DFT results

Within HSE, LuWO₄ in P2/c is found to have a bulk modulus K at the HSE06 level of 170 GPa, a shear modulus calculated with the HSE06 hybrid functional of 72 GPa and a modulus of elasticity (HSE06) of 188 GPa.

double perovskite Ba2NiMoO6 in Fm-3m was studied in HSE, where its ΔE_f equals -2.39 eV/atom.

Within r²SCAN, MgCr₂Se₄ in Fd-3m is found to have a bulk modulus of 72 GPa.

Within r²SCAN, TbCoSn₂ in P2₁/m (remark: 4f moments left out) is found to have a maximum atomic magnetic moment μ_max of 1.12 Bohr magnetons, a magnetization of 0.00 T, a magnitude of the spin polarization at the Fermi level of 0.00 % and a min(E_non-FM) − E_FM of -60 meV per magnetic atom.

Within r²SCAN, YFe₈Ga₄ in I4/mmm is found to have a maximum atomic magnetic moment μ_max of 2.90 Bohr magnetons, a magnetization of 1.24 T, a magnitude of the spin polarization at the Fermi level of 10 % and a min(E_non-FM) − E_FM of 108 meV per magnetic atom.

Within r²SCAN+rVV10, Ba₂S₃ in C2/m is found to have a G-modulus of 13 GPa and a Young modulus of 36 GPa.

Within r²SCAN, the (111) surface of Th2C in Fd-3m is found to have a surface energy γ of 1.00 J/m2.

Within r²SCAN+U, murdochite-type Mg₆MnO₈ is found to have a G-modulus of 114 GPa and a Young modulus of 274 GPa.

Within r²SCAN, the (001) AgAl₃As₂Te₂ surface in P-4m2 is found to have an ionization energy of 4.63 eV.

The (312) surface of Y5Au2 in C2/c was studied in r²SCAN, where its surface energy γ equals 1.18 J/m2.

Within r²SCAN+U, Bi₅Fe₂O₁₂ in C2/m is found to have a volume of 13.6 A^3/atom.

Within PBEsol+DMFT at 600 K, AlTi₂O₅ in Cmc2₁ is found to have a share of the density of states projected onto magnetic ions at the poorer gap edge in dynamical mean-field theory (0 if there is no gap or a wide band sets it) of 65 %.

CuMg₂InS₄ in I-42m was studied in r²SCAN, where its bulk modulus equals 66 GPa.

The (111) surface of Hf2NbIn in Fm-3m was studied in r²SCAN, where its work function equals 3.92 eV.

Sc₃OsC₄ in Immm was studied in r²SCAN, where its G-modulus equals 128 GPa and its Young modulus equals 318 GPa.

the (111) L12 MnNi₃ surface was studied in r²SCAN, where its work function equals 4.67 eV.